Computed values

r²SCAN predicts that a Ga atom (bonded to 5 O; to 4 O without the defect; 2.77 Å from the defect) at an O vacancy (charge +2; the missing O was bonded to 2 Ga and 3 Zn; nearest metals Zn at 2.1 Å, Ga at 2.2 Å, Zn at 2.4 Å, Zn at 2.4 Å and Ga at 2.8 Å) in low-density amorphous structure of InGaZnO₄ at 5.53 grams per cubic centimetre (remark: such values missed their lab check; a learned potential made the glass; includes a lasting rearrangement of the glass) has a ⁷¹Ga quadrupolar coupling constant C_Q of -16.9 MHz and an asymmetry parameter η of the electric field gradient tensor of 0.85.